Calculations on NaCl-type cadmium(II) selenide with DFT-PBEsol (remark: doubtful) yield a density of states within about 0.4 eV of the Fermi level of 0.312 states/eV per atom.
Calculations on MoN6Nb2Zr3 in P-6m2, no. 187 with DFT-HSE06 yield a density of states within about 0.4 eV of the Fermi level of 0.330 states/eV per atom.